First-principles data

With PBEsol, we obtain for MnCu2Al Heusler alloy a calculated band gap of 0.0 eV. Experiment gives it a band gap of 0 eV (Heusler, metallic, no gap).